Calculated properties

* InGaZnO4 (P2/m, #10), Mg–F defect pair (Mg_{Zn}–F_{i}), Ga and Zn ordered in rows, charge -1, atom: Mg with 1 F at 1.91 Å and 5 O at 2.01 to 2.21 Å, part of the defect: PBEsol ΔSCF on r2SCAN geometries (remark: such values missed their lab check, which had only other elements; the frozen core may make Mg's shifts 10 to 20% too large) Mg 2p binding energy minus that of magnesium substituting for zinc in charge state 0 -0.40 eV
* alpha-quartz SiO2 (P3221), Ga on Si's site next to N on O's site, charge 0, C1 symmetry, atom: the defect's N, with 1 Si and 1 Ga as neighbours: r2SCAN highest local vibrational mode (LVM) frequency with only this atom allowed to move 753 1/cm, single-atom vibrational frequency along the axis of intermediate stiffness with all other atoms frozen 325 1/cm, ν̃_E (softest axis, all other atoms fixed) 265 1/cm